DFT results

- cubic gadolinium yttrium oxide Gd$_3$YO$_6$ in Ia-3, no. 206: DFT-r2SCAN density 7.01 g/cm^3, decomposition energy ΔE$_d$ (compound minus competing phases) -1 meV per atom, atomization energy per atom 7.07 eV atom⁻¹
- tetragonal intermetallic Fe$_2$CoAl$_4$ in I4/mmm, no. 139: DFT-r2SCAN density 4.90 g/cm^3, decomposition energy ΔE$_d$ (compound minus competing phases) 122 meV per atom, atomization energy per atom 4.27 eV atom⁻¹, N(E$_F$) 0.47 per eV per atom
- rhombohedral N1 O1 Ti3 in R3c, no. 161: DFT-r2SCAN density 5.19 g/cm^3, decomposition energy ΔE$_d$ (compound minus competing phases) 51 meV per atom, atomization energy per atom 6.28 eV atom⁻¹, N(E$_F$) 0.58 per eV per atom
- rhombohedral intermetallic CaMg$_2$Ni$_9$ in R-3m, no. 166: DFT-r2SCAN density 6.54 g/cm^3, decomposition energy ΔE$_d$ (compound minus competing phases) -2 meV per atom, atomization energy per atom 4.07 eV atom⁻¹, N(E$_F$) 0.75 per eV per atom
- orthorhombic barium strontium gold nitride BaSrAuN in Cmcm, no. 63: DFT-r2SCAN density 7.10 g/cm^3, decomposition energy ΔE$_d$ (compound minus competing phases) -5 meV per atom, atomization energy per atom 3.76 eV atom⁻¹
- rhombohedral lithium vanadium oxide Li$_3$V$_5$O$_8$ in R-3m, no. 166: DFT-r2SCAN density 4.70 g/cm^3, decomposition energy ΔE$_d$ (compound minus competing phases) 11 meV per atom, atomization energy per atom 5.67 eV atom⁻¹
- tetragonal copper cadmium gallium telluride CuCd$_2$GaTe$_4$ in I-42m, no. 121: r2SCAN+rVV10 density 5.90 g/cm^3, decomposition energy ΔE$_d$ (compound minus competing phases) 24 meV per atom, atomization energy per atom 2.87 eV atom⁻¹
- tetragonal intermetallic SrGa$_4$ in I4/mmm, no. 139: DFT-r2SCAN density 5.82 g/cm^3, decomposition energy ΔE$_d$ (compound minus competing phases) -51 meV per atom, atomization energy per atom 3.11 eV atom⁻¹, N(E$_F$) 0.19 per eV per atom
- trigonal Be1 Ca1 H1 Sb1 in P3m1, no. 156: DFT-r2SCAN density 4.12 g/cm^3, decomposition energy ΔE$_d$ (compound minus competing phases) -89 meV per atom, atomization energy per atom 3.37 eV atom⁻¹
- Ti3SiC2 in P63/mmc, no spin: DFT-r2SCAN density 4.51 g/cm^3, atomization energy per atom 6.59 eV atom⁻¹, N(E$_F$) 0.355 per eV per atom [measured: Ti3SiC2 (P63/mmc): density 4520 kg/m³, or 4.52 g/cm³]
- trigonal strontium platinum oxide SrPt$_2$O$_6$ in P-31m, no. 162: DFT-r2SCAN density 7.49 g/cm^3, decomposition energy ΔE$_d$ (compound minus competing phases) 52 meV per atom, atomization energy per atom 4.48 eV atom⁻¹, N(E$_F$) 0.13 per eV per atom
- cubic zinc beryllium telluride ZnBe$_3$Te$_4$ in P-43m, no. 215: DFT-r2SCAN density 5.19 g/cm^3, decomposition energy ΔE$_d$ (compound minus competing phases) 17 meV per atom, atomization energy per atom 3.22 eV atom⁻¹
- trigonal titanium chromium germanide Ti$_4$CrGe$_3$ in P-31m, no. 162: DFT-r2SCAN density 6.24 g/cm^3, decomposition energy ΔE$_d$ (compound minus competing phases) 23 meV per atom, atomization energy per atom 4.86 eV atom⁻¹, N(E$_F$) 0.49 per eV per atom
- MnCo5Ga4 in P4/mmm: DFT-r2SCAN density 8.92 g/cm^3, decomposition energy ΔE$_d$ (compound minus competing phases) 13 meV per atom, atomization energy per atom 4.02 eV atom⁻¹, N(E$_F$) 0.35 per eV per atom
- hexagonal zirconium ruthenium phosphide Zr$_5$Ru$_{19}$P$_{12}$ in P-62m, no. 189: DFT-PBEsol density 9.04 g/cm^3, decomposition energy ΔE$_d$ (compound minus competing phases) -8 meV per atom, N(E$_F$) 0.50 per eV per atom
- NaCl-type YbAs: DFT-r2SCAN density 8.54 g/cm^3, decomposition energy ΔE$_d$ (compound minus competing phases) -53 meV per atom, atomization energy per atom 3.85 eV atom⁻¹, N(E$_F$) 2.26 per eV per atom [measured: density 8520 kg/m³, or 8.52 g/cm³ (NaCl structure, single crystal, X-ray lattice constants)]
- KNOF2 in Pnma: DFT-r2SCAN density 2.27 g/cm^3, decomposition energy ΔE$_d$ (compound minus competing phases) -13 meV per atom, atomization energy per atom 3.51 eV atom⁻¹
- tetragonal intermetallic Fe$_2$Co in I4/mmm, no. 139: DFT-r2SCAN density 8.20 g/cm^3, decomposition energy ΔE$_d$ (compound minus competing phases) -1 meV per atom, atomization energy per atom 4.85 eV atom⁻¹, N(E$_F$) 0.31 per eV per atom
- rhombohedral intermetallic Nb$_2$Cu$_2$Be$_{15}$ in R-3m, no. 166: DFT-r2SCAN density 4.24 g/cm^3, decomposition energy ΔE$_d$ (compound minus competing phases) 2 meV per atom, atomization energy per atom 4.30 eV atom⁻¹, N(E$_F$) 0.21 per eV per atom
- Ti4Tc3Pt in Pmmm: DFT-r2SCAN density 9.47 g/cm^3, decomposition energy ΔE$_d$ (compound minus competing phases) -4 meV per atom, atomization energy per atom 6.15 eV atom⁻¹, N(E$_F$) 0.45 per eV per atom
- monoclinic barium ruthenium oxide BaRuO$_4$ in P2$_1$/c, no. 14: DFT-r2SCAN density 4.85 g/cm^3, decomposition energy ΔE$_d$ (compound minus competing phases) 2 meV per atom, atomization energy per atom 5.09 eV atom⁻¹
- ScCdIn2 in P4/mmm: r2SCAN+rVV10 density 7.45 g/cm^3, decomposition energy ΔE$_d$ (compound minus competing phases) -13 meV per atom, atomization energy per atom 3.12 eV atom⁻¹, N(E$_F$) 0.33 per eV per atom
- MnW(PO4)2 in P21/m: r2SCAN+U density 4.85 g/cm^3, decomposition energy ΔE$_d$ (compound minus competing phases) 56 meV per atom
- Co2Sc2O3S2 in Imm2: DFT-r2SCAN density 4.08 g/cm^3, decomposition energy ΔE$_d$ (compound minus competing phases) 288 meV per atom, atomization energy per atom 5.63 eV atom⁻¹, N(E$_F$) 0.11 per eV per atom